Q: What does HSE06 give for the Ti-Ir-Pd-Al compound Ti3Ir2PdAl3 in P-62m, hexagonal?
A: The computed VBM–CBM gap is 0.00 eV.

Task: estimate the optB88-vdW result for rubidium cesium cadmium arsenide (RbCsCd2As2) in P-3m1, trigonal (at the lattice parameters of RbCsZn2As2).
Answer: computed VBM–CBM gap 0.00 eV

Q: What does LDA give for Mg3BN3 in P4/mmm, tetragonal?
A: The heat of formation is -0.98 eV/atom.

Task: estimate the PBEsol result for Ba2Ge3Sn in Pmm2.
Answer: heat of formation -0.53 eV/atom